We ran r2SCAN+rVV10 on the reaction GaMe3 → GaMe2* + Me* (GaMe3 = trimethylgallium) on amorphous HfO2 with 6.7 OH per nm² (1.19 nm² cell) (remark: one patch of a glass that a learned potential made) and found that its Ga–O separation at the saddle point for the bond that forms is 2.26 angstrom, its C–Hf separation at the saddle point for the bond that forms is 2.45 angstrom, its Ga–C separation at the saddle point for the bond that breaks is 2.32 angstrom and its lower bound on the magnitude of the imaginary vibrational frequency at the transition state is 63 cm⁻¹.
When the reaction GaCl3 → GaCl2* + Cl* on a-Al<sub>2</sub>O<sub>3</sub> (7.2 OH/nm²) (lateral cell area: 1.11 nm²) is calculated with r2SCAN+rVV10 (remark: one patch of a glass that a learned potential made; other bonds change too; the slab has a lower form), the Ga–O separation at the saddle point for the bond that forms is 1.94 angstrom, the Cl–Al separation at the saddle point for the bond that forms is 2.19 angstrom, the Ga–Cl separation at the saddle point for the bond that breaks is 3.23 angstrom and the lower bound on the magnitude of the imaginary vibrational frequency at the transition state is 28 cm⁻¹.